{"formula": "AlN", "case": "Ge substituting for N, charge +2, spin 3/2, about C3v symmetry, nucleus: Al with 3 N at 1.84 Å and 1 Ge at 2.40 Å, 2.4 Å from the atom with the most spin, mean of 3 alike", "xc": "HSE", "quadrupole coupling eQVzz/h of ²⁷Al [MHz]": 17.5, "field-gradient asymmetry η": 0.05, "net spin on the atom (in its Voronoi cell) [electrons]": 0.165, "net s spin on the atom (in its PAW sphere) [electrons]": 0.006, "net p spin on the atom (in its PAW sphere) [electrons]": 0.041, "net d spin on the atom (in its PAW sphere) [electrons]": 0.021}
{"formula": "α-Al₂O₃", "case": "Mg substituting for Al next to a H interstitial defect, charge +1, spin 1/2, about C1 symmetry, nucleus: Al with 6 O at 1.83 to 1.99 Å, 1.88 Å from the atom with the most spin", "xc": "DD-PBE0 on HSE06 geometries", "remark": "this charge is never the stable one", "quadrupole coupling eQVzz/h of ²⁷Al [MHz]": -2.78, "net spin on the atom (in its Voronoi cell) [electrons]": -0.008}